band alignment (HSE06, as a correction to r²SCAN) gives a (1 -1 1)-oriented Sr4Ca2Pb2Mg3NiW4O24 surface (P-1) (against: InP) (remark: about 1.3 eV more on a face of like energy) a HSE06 limiting barrier height from InP at the most stable surface of -0.10 eV.